Computed values

crystal, symmetry, functional, result, experimental value
PtPdNi4, F-43m, PBEsol, density 12.46 g/cm³; mean nearest-neighbor separation 2.462 Å; unit-cell parameter a 6.588 Å; mean distance d_avg of the 16 nearest atoms from the Pt site 2.761 Å, -
monoclinic AgAuCs4As2, C2/m, r²SCAN, density 5.564 g/cm³; mean nearest-neighbor separation 3.131 Å; unit-cell parameter a 8.035 Å; unit cell dimension b 11.15 Å; unit-cell edge length c 6.572 Å; β angle of the conventional unit cell 90.15 degrees, -
monoclinic PtSiS3, C2/m, r2SCAN+rVV10, density 5.078 g/cm³; mean nearest-neighbor separation 2.183 Å; unit-cell parameter a 14.09 Å; unit cell dimension b 3.433 Å; unit-cell edge length c 9.158 Å; β angle of the conventional unit cell 109.4 degrees, -
tetragonal Zn2Li2Ca, I4/mmm, r²SCAN, density 3.031 g/cm³; mean nearest-neighbor separation 2.695 Å; unit-cell parameter a 4.650 Å; unit-cell edge length c 9.359 Å; mean distance d_avg of the 5 nearest atoms from the Li site 2.558 Å, -
tetragonal WTa2HfO10, P4mm, HSE06, density 7.266 g/cm³; mean nearest-neighbor separation 1.840 Å; unit-cell parameter a 7.103 Å; unit-cell edge length c 4.005 Å; mean distance d_avg of the 4 nearest atoms from the Ta site 1.850 Å, -
Ru2CoPtNi2Al6, I4mm, r²SCAN, density 7.991 g/cm³; mean nearest-neighbor separation 2.524 Å; unit-cell parameter a 4.220 Å; unit-cell edge length c 17.16 Å; mean interatomic distance between platinum and its 14 nearest neighbouring atoms 2.740 Å; mean interatomic distance between cobalt and its 14 nearest neighbouring atoms 2.737 Å, -
monoclinic RhCoTa, C2/m, PBEsol, density 13.97 g/cm³; mean nearest-neighbor separation 2.567 Å; mean interatomic distance between rhodium and its 12 nearest neighbouring atoms 2.680 Å; mean interatomic distance between cobalt and its 12 nearest neighbouring atoms 2.683 Å, -
trigonal BiMgTlBr6, P312, HSE06, density 4.592 g/cm³; mean nearest-neighbor separation 2.792 Å; unit-cell parameter a 7.204 Å; unit-cell edge length c 7.379 Å; mean distance d_avg of the 6 nearest atoms from the Tl site 3.390 Å, -
cubic BiAlNb6, Pm-3, PBEsol, density 9.184 g/cm³; mean nearest-neighbor separation 2.618 Å; unit-cell parameter a 5.235 Å; mean distance d_avg of the 12 nearest atoms from the Al site 2.904 Å, -
ZrMo2AlN4, P3m1, r²SCAN, density 6.127 g/cm³; mean nearest-neighbor separation 1.936 Å; unit-cell parameter a 3.150 Å; unit-cell edge length c 11.55 Å; mean distance d_avg of the 4 nearest atoms from the Zr site 2.088 Å, -
tetragonal RbCsTe, P4_2/mmc, r²SCAN, density 3.396 g/cm³; mean nearest-neighbor separation 3.802 Å; unit-cell parameter a 6.214 Å; unit-cell edge length c 8.761 Å; minimum Rb–neighbor distance d_min 3.802 Å, -
trigonal Rh2MgYGe2, P-3m1, r²SCAN, density 7.367 g/cm³; mean nearest-neighbor separation 2.629 Å; unit-cell parameter a 4.249 Å; unit-cell edge length c 6.693 Å; mean distance d_avg of the 14 nearest atoms from the Y site 3.240 Å, -
Hf2PdAl3, R-3m, r²SCAN, density 8.915 g/cm³; mean nearest-neighbor separation 2.732 Å; unit-cell parameter a 5.293 Å; unit-cell edge length c 12.54 Å; mean distance d_avg of the 16 nearest atoms from the Hf site 3.103 Å, -
orthorhombic ordered Hf0.5Ti0.5C, Pmmn, r²SCAN, density 9.150 g/cm³; mean nearest-neighbor separation 2.212 Å; unit-cell parameter a 3.176 Å; unit cell dimension b 4.511 Å; unit-cell edge length c 6.342 Å; mean distance d_avg of the 6 nearest atoms from the Hf site 2.276 Å, -
BaAg2NbS4, I222, r²SCAN, density 4.811 g/cm³; mean nearest-neighbor separation 2.490 Å; unit-cell parameter a 6.794 Å; unit cell dimension b 7.153 Å; unit-cell edge length c 8.155 Å; mean distance d_avg of the 4 nearest atoms from the Nb site 2.327 Å, -
orthorhombic AlZr5, Cmmm, r²SCAN, density 6.121 g/cm³; mean nearest-neighbor separation 3.098 Å; unit-cell parameter a 4.426 Å; unit cell dimension b 13.44 Å; unit-cell edge length c 4.407 Å; d_avg (Zr site to first-shell neighbours) 3.300 Å, -
orthorhombic AlMo3NbTi, Amm2, r²SCAN, density 7.953 g/cm³; mean nearest-neighbor separation 2.706 Å; unit-cell parameter a 3.312 Å; unit cell dimension b 4.354 Å; unit-cell edge length c 13.19 Å; d_avg (Mo site to first-shell neighbours) 2.886 Å, -
triclinic CaBa2B2Se4S2, P-1, HSE06, density 4.072 g/cm³; mean nearest-neighbor separation 2.224 Å; unit-cell parameter a 6.740 Å; unit cell dimension b 6.812 Å; unit-cell edge length c 8.208 Å; mean S NN distance 1.801 Å, -
cubic HfGe, Fm-3m, r²SCAN, density 10.49 g/cm³; mean nearest-neighbor separation 2.708 Å; unit-cell parameter a 5.417 Å; mean distance d_avg of the 6 nearest atoms from the Ge site 2.708 Å, -
trigonal PtRh2W3, P3m1, r²SCAN, density 17.44 g/cm³; mean nearest-neighbor separation 2.718 Å; unit-cell parameter a 2.765 Å; unit-cell edge length c 13.69 Å; mean distance d_avg of the 12 nearest atoms from the W site 2.783 Å, -
orthorhombic Li2KSbSe2S2, Fmm2, r²SCAN, density 3.198 g/cm³; mean nearest-neighbor separation 2.549 Å; unit-cell parameter a 9.646 Å; unit cell dimension b 9.845 Å; unit-cell edge length c 8.678 Å; mean interatomic distance between selenium and its 3 nearest neighbouring atoms 2.577 Å, -
hexagonal ordered Ba0.875Sr0.125O, P-6m2, r²SCAN, density 6.080 g/cm³; mean nearest-neighbor separation 2.696 Å; unit-cell parameter a 7.518 Å; unit-cell edge length c 6.566 Å; mean interatomic distance between barium and its 6 nearest neighbouring atoms 2.729 Å; mean interatomic distance between strontium and its 6 nearest neighbouring atoms 2.668 Å, -
tetragonal ZnNiPtAl, I-4m2, r²SCAN, density 11.03 g/cm³; mean nearest-neighbor separation 2.600 Å; unit-cell parameter a 3.879 Å; unit-cell edge length c 6.926 Å; mean distance d_avg of the 12 nearest atoms from the Al site 2.648 Å, -
D022 NbAl3, I4/mmm, r²SCAN, density 4.579 g/cm³; mean nearest-neighbor separation 2.711 Å; unit-cell parameter a 3.834 Å; unit-cell edge length c 8.578 Å; mean distance d_avg of the 12 nearest atoms from the Nb site 2.821 Å, "a = 3.848, c = 8.615 Å (tetragonal); NbAl3 (DO22, I4/mmm): density = 4.5 g/cm³ (approximate)"
trigonal SnHfTe4, P3m1, r2SCAN+D3(BJ), density 6.928 g/cm³; mean nearest-neighbor separation 2.911 Å; unit-cell parameter a 4.042 Å; unit-cell edge length c 13.68 Å; mean distance d_avg of the 6 nearest atoms from the Hf site 2.897 Å, -
TiWSi2, Pmn21, r²SCAN, density 8.291 g/cm³; mean nearest-neighbor separation 2.509 Å; unit-cell parameter a 3.980 Å; unit cell dimension b 6.021 Å; unit-cell edge length c 4.812 Å; mean distance d_avg of the 7 nearest atoms from the W site 2.545 Å, -
tetragonal ordered Si0.125Ge0.875, I-42m, r²SCAN, density 4.962 g/cm³; mean nearest-neighbor separation 2.426 Å; unit-cell parameter a 5.641 Å; unit-cell edge length c 11.28 Å; mean distance d_avg of the 4 nearest atoms from the Si site 2.408 Å, -
tetragonal AuPt2, I4/mmm, r²SCAN, density 20.32 g/cm³; mean nearest-neighbor separation 2.785 Å; unit-cell parameter a 2.812 Å; unit-cell edge length c 12.13 Å; mean distance d_avg of the 12 nearest atoms from the Au site 2.850 Å, -
rhombohedral LaLiTe2, R-3m, r²SCAN, density 5.184 g/cm³; mean nearest-neighbor separation 3.158 Å; unit-cell parameter a 4.567 Å; unit-cell edge length c 21.33 Å; mean distance d_avg of the 6 nearest atoms from the La site 3.227 Å, -
HfPd5, Cmmm, r²SCAN, density 12.64 g/cm³; mean nearest-neighbor separation 2.774 Å; unit-cell parameter a 3.996 Å; unit cell dimension b 11.71 Å; unit-cell edge length c 3.992 Å; mean distance d_avg of the 12 nearest atoms from the Hf site 2.793 Å, -
monoclinic LaAcCs2TeS3, Pm, r²SCAN, density 4.823 g/cm³; mean nearest-neighbor separation 3.137 Å; unit-cell parameter a 7.806 Å; unit cell dimension b 4.516 Å; unit-cell edge length c 8.776 Å; β angle of the conventional unit cell 107.8 degrees, -
orthorhombic MoNb3Hf2, Cmmm, r²SCAN, density 10.69 g/cm³; mean nearest-neighbor separation 2.798 Å; unit-cell parameter a 4.796 Å; unit cell dimension b 14.38 Å; unit-cell edge length c 3.295 Å; mean interatomic distance between hafnium and its 12 nearest neighbouring atoms 3.082 Å, -